When Sn_Hf-Sn_Hf in monoclinic HfO2 (P21/c) (charge -1, spin 1/2, about C1 symmetry, nucleus: Hf with 7 O at 2.06 to 2.24 Å, 4.0 Å from the atom with the most spin) is calculated with DFT-HSE06 (remark: this charge is never the stable one; the isotropic part lacks core polarization), the principal component of A(¹⁷⁷Hf) with the smallest absolute value is 8.01 MHz, the intermediate-magnitude principal value of the ¹⁷⁷Hf hyperfine tensor is 8.35 MHz and the principal component of A(¹⁷⁷Hf) with the largest absolute value is 10.9 MHz. When Al_Si-Al_Si in HfO4Si (I41/amd) (charge -1, spin 1/2, about Cs symmetry, nucleus: Hf with 8 O at 2.07 to 2.32 Å, 2.19 Å from the atom with the most spin) is calculated with DFT-HSE06 (remark: this charge is never the stable one; the isotropic part lacks core polarization), the principal component of A(¹⁷⁷Hf) with the smallest absolute value is -14.4 MHz, the intermediate-magnitude principal value of the ¹⁷⁷Hf hyperfine tensor is -14.9 MHz and the principal component of A(¹⁷⁷Hf) with the largest absolute value is -16.9 MHz. When La_Hf-Y_Zr in ordered Hf0.5Zr0.5O2 (Pc) (polar orthorhombic phase, Hf and Zr in alternate (001) planes, charge -1, spin 1/2, about C1 symmetry, nucleus: Hf with 7 O at 2.02 to 2.22 Å, 2.2 Å from the atom with the most spin) is calculated with DFT-HSE06 (remark: this charge is never the stable one; the defect's images may have set the spin's place; the isotropic part lacks core polarization), the principal component of A(¹⁷⁷Hf) with the smallest absolute value is -21.9 MHz, the intermediate-magnitude principal value of the ¹⁷⁷Hf hyperfine tensor is -23.2 MHz and the principal component of A(¹⁷⁷Hf) with the largest absolute value is -24.8 MHz. When Al_Y-Hf_Y in bixbyite O3Y2 (charge 0, spin 1/2, on the Y site with 6 O at a mean 2.28 Å and the Y site with 6 O at a mean 2.28 Å, about C1 symmetry, nucleus: Hf with 6 O at 2.00 to 2.20 Å, part of the defect, 5.19 Å from the atom with the most spin) is calculated with DFT-HSE06 (remark: hardly checked against measurements for such a metal; the isotropic part lacks core polarization), the principal component of A(¹⁷⁷Hf) with the smallest absolute value is 13.1 MHz, the intermediate-magnitude principal value of the ¹⁷⁷Hf hyperfine tensor is 13.2 MHz and the principal component of A(¹⁷⁷Hf) with the largest absolute value is 13.7 MHz. When Be_Al-Hf_Al in wurtzite AlN (P63mc) (charge -1, spin 1/2, about C1 symmetry, nucleus: Hf with 5 N at 2.00 to 2.74 Å, part of the defect and with the most spin) is calculated with DFT-HSE06 (remark: hardly checked against measurements for such a metal; the orbital term is left out, and may be large; the isotropic part lacks core polarization), the principal component of A(¹⁷⁷Hf) with the smallest absolute value is 65.0 MHz, the intermediate-magnitude principal value of the ¹⁷⁷Hf hyperfine tensor is 77.2 MHz and the principal component of A(¹⁷⁷Hf) with the largest absolute value is 129 MHz.